With GGA-PBEsol, we obtain for a (110) slab of cesium hexafluoronickelate(IV) (Fm-3m, No. 225) (12.5 Å thick) an ionization potential of 7.40 eV.
With GGA-PBE, we obtain for the ordered Si0.5Ge0.5(100) surface (Pmma, No. 51) (slab thickness 7.9 Å, H-passivated) an ionization potential of 4.63 eV.
When MgO (Fm-3m) is measured, the ionisation energy is 6.7 eV (MIES). Calculations on the B4 magnesia(11-20) surface (5.0 Å thick) with GGA-PBEsol yield an ionization potential of 5.43 eV.
With r²SCAN+rVV10, we obtain for a freestanding sheet of ordered In0.5Ga0.5S0.5Se0.5 (P-3m1, No. 164) (2-layer slab) an ionization potential of 6.16 eV.
Calculations on a freestanding sheet of WSeTe (P-3m1, No. 164) (4-layer slab) with PBE+rVV10L yield an ionization potential of 4.12 eV.
With PBE+D3(BJ), we obtain for a freestanding sheet of NbWReS6 (Cm, No. 8) (1L) an ionization potential of 5.74 eV.
With GGA-PBE, we obtain for the β-germanium(IV) nitride(0001) surface (P6_3/m, No. 176) (6.2 Å thick) an ionization potential of 6.18 eV.
Calculations on the cubic boron phosphide(110) surface (11.3 Å thick) with SCAN yield an ionization potential of 5.82 eV.
Calculations on the Si3Ge2Sn(11-20) surface (P3m1, No. 156) (slab thickness 4.0 Å, H-passivated) with GGA-PBEsol yield an ionization potential of 4.99 eV.
With LDA, we obtain for the (110) surface of Si2N2O (Cmc21) (4.7 Å film) an ionization potential of 7.03 eV.
Calculations on a (0001)-oriented film of silicon nitride (t ≈ 7 Å, outermost N atoms replaced with Sb) with HSE06@PBE yield an ionization potential of 5.73 eV.
Calculations on a freestanding sheet of ordered In0.5Ga0.5S with PW91 (remark: doubtful) yield an ionization potential of 6.46 eV.
With r²SCAN, we obtain for a sheet of Mo2S3Se an ionization potential of 5.95 eV.
Calculations on a (110) slab of cubic diamond (carbon) (slab thickness 3.8 Å, H-passivated) with GGA-PBE yield an ionization potential of 3.86 eV.
With HSE06@PBE, we obtain for the Pb3SSe2(001) surface (Immm, No. 71) (19.6 Å thick) (remark: doubtful: the step to a band edge, which was taken from another method's bands, may not hold here) an ionization potential of 4.84 eV.
Calculations on a sheet of W2MoS4Se2 with GGA-PBEsol (remark: doubtful) yield an ionization potential of 5.83 eV.
As measured, TiO2 (anatase, I41/amd) has an ionisation energy of 7.3 eV (valence band maximum relative to vacuum). With GGA-PBEsol, we obtain for the (100) surface of TiO2-II (Pbcn) (6.8 Å film) an ionization potential of 7.82 eV.
Calculations on the (010) surface of HfTiO4 (P21/m) (3.8 Å film) with optB88-vdW yield an ionization potential of 7.86 eV.
With HSE06@PBE, we obtain for the ordered Hf0.5Zr0.5O2(010) surface (P2_1/m, No. 11) (5.4 Å thick) an ionization potential of 6.99 eV.
Calculations on the ordered Ga0.6Al0.4P(010) surface (Cm, No. 8) (3.8 Å thick) with GGA-PBE yield an ionization potential of 5.76 eV.
Calculations on a (10-10)-oriented film of aluminum arsenide (t ≈ 14 Å, outermost As atoms replaced with Sb) with LAK yield an ionization potential of 4.54 eV.
With PBE+D3(BJ), we obtain for the RbO3Cl(11-20) surface (R3m, No. 160) (12.1 Å thick) an ionization potential of 6.34 eV.
With HSE06@PBE, we obtain for the (11-20) surface of Zn2SSe (R3m) (5.8 Å film) an ionization potential of 6.54 eV.
Calculations on a (010) slab of iridarsenite (iridium diarsenide) (12.2 Å thick) with GGA-PBE yield an ionization potential of 4.90 eV.
Calculations on the ordered Sr0.5Ca0.5CuSb(11-20) surface (P-3m1, No. 164) (9.0 Å thick) with GGA-PBE yield an ionization potential of 3.36 eV.
With HSE06@PBE, we obtain for the AgO4I(110) surface (I-42m, No. 121) (14.7 Å thick) an ionization potential of 7.98 eV.
With GGA-PBEsol, we obtain for the BeHgZnTe3(010) surface (Cm, No. 8) (6.4 Å thick) an ionization potential of 5.19 eV.
Calculations on a freestanding sheet of MgSn3O4 (Amm2, No. 38) (1L) with PBE+D3(BJ) (remark: doubtful) yield an ionization potential of 5.31 eV.
Calculations on the (010) surface of SnSiO4 (Cmmm) (12.9 Å film) with r²SCAN yield an ionization potential of 7.56 eV.
Calculations on a freestanding sheet of germanium monotelluride with vdW-DF-cx yield an ionization potential of 4.38 eV.
Experimentally, NaCl (Fm-3m) has an ionisation energy of 9 eV. Calculations on the (110) surface of rock-salt NaCl (Fm-3m) (7.9 Å film) with PBE+D3 yield an ionization potential of 6.30 eV.
With GGA-PBEsol, we obtain for the GeSi2(11-20) surface (P3m1, No. 156) (slab thickness 5.8 Å, H-passivated) an ionization potential of 4.73 eV.